Calculated properties

compound  symmetry  system  theory  remark  ²⁷Al isotropic hyperfine coupling constant [MHz]  b(²⁷Al) = (A_∥ − A_iso)/2 [MHz]
wurtzite AlN  P63mc  B on Al's site next to a vacancy of N, charge +2, spin 1/2, about Cs symmetry, nucleus: Al with 3 N at 1.82 to 1.83 Å, 3.45 Å from the atom with the most spin  PBEsol on HSE06 geometries  the isotropic part lacks core polarization  14.7  7.02
α-Al2O3  R-3c  tantalum substituting for aluminum (Ta_Al), charge 0, spin 1, about C3 symmetry, nucleus: Al with 6 O at 1.84 to 1.97 Å, 2.85 Å from the atom with the most spin, mean of 3 alike  DD-PBE0 on HSE06 geometries  the isotropic part lacks core polarization  0.85  0.69